DFT results

r2SCAN gives Ba2YAgO4 in P4/mmm a frequency of the lowest Γ-point optical mode (negative values denote imaginary frequencies) of -27.35 1/cm.
PET-MAD-S 1.6 (machine-learned potential) gives tetragonal NbGeP in P4/nmm, tetragonal a frequency of the lowest Γ-point optical mode (negative values denote imaginary frequencies) of 118.6 1/cm.
PBEsol predicts that MoSi2-type Cr2Al (+1.6% biaxial strain in the (110) plane) has a frequency of the lowest Γ-point optical mode (negative values denote imaginary frequencies) of 206.8 1/cm.
PBEsol predicts that orthorhombic Sc2Se3 in Immm, orthorhombic (+0.5% uniaxial strain along [010]) has a frequency of the lowest Γ-point optical mode (negative values denote imaginary frequencies) of 69.83 1/cm.
r2SCAN predicts that orthorhombic Al3P2As in Imm2, orthorhombic (at 3 GPa) has a frequency of the lowest Γ-point optical mode (negative values denote imaginary frequencies) of 115.7 1/cm, a κ_l,avg (300 K) of 54.84 W/(m·K) and an isotropic average of the lattice thermal conductivity tensor at 300 K in the absence of isotopic disorder of 54.84 W/(m·K).
EAM (force field) predicts that D03-ordered Fe3Al has a frequency of the lowest Γ-point optical mode (negative values denote imaginary frequencies) of 227.9 1/cm.
PBEsol+D3 predicts that rhombohedral F in R-3m, rhombohedral (at 6 GPa) has a frequency of the lowest Γ-point optical mode (negative values denote imaginary frequencies) of 58.06 1/cm.
r2SCAN gives monoclinic Zr2Te3SeCl4 in Cm, monoclinic (+4.5% shear strain between [100] and [010]) a frequency of the lowest Γ-point optical mode (negative values denote imaginary frequencies) of 53.91 1/cm.
PBEsol predicts that cubic ScAuZnIn in F-43m, cubic has a frequency of the lowest Γ-point optical mode (negative values denote imaginary frequencies) of 100.0 1/cm and an electron mean free path (EMFP) at 300 K of 8.293 nm.
PET-OMat-S (machine-learned potential) predicts that tetragonal Na2MgZnAs2 in P-4m2, tetragonal has a frequency of the lowest Γ-point optical mode (negative values denote imaginary frequencies) of 70.88 1/cm.
r2SCAN predicts that cubic WMo2 in Fd-3m, cubic (on the lattice of WCr2) has a frequency of the lowest Γ-point optical mode (negative values denote imaginary frequencies) of 135.0 1/cm.
PBEsol predicts that Na4AuIBrCl in P2/m (-0.8% uniaxial strain along [001]) has a frequency of the lowest Γ-point optical mode (negative values denote imaginary frequencies) of 30.72 1/cm, an average ε_∞ of 3.782 and a directionally averaged long-wavelength refractive index of 1.945.
PBEsol predicts that tetragonal LiKPdH2 in I4mm, tetragonal has a frequency of the lowest Γ-point optical mode (negative values denote imaginary frequencies) of -76.38 1/cm.
PBEsol gives Cs2K2Cd4AsP3 in Cm a frequency of the lowest Γ-point optical mode (negative values denote imaginary frequencies) of 39.70 1/cm.
r2SCAN gives anatase (TiO2) (+4.5% shear strain between [100] and [001]) a frequency of the lowest Γ-point optical mode (negative values denote imaginary frequencies) of 137.1 1/cm.
PBEsol predicts that tetragonal Fe2Co in I4/mmm, tetragonal has a frequency of the lowest Γ-point optical mode (negative values denote imaginary frequencies) of 245.1 1/cm.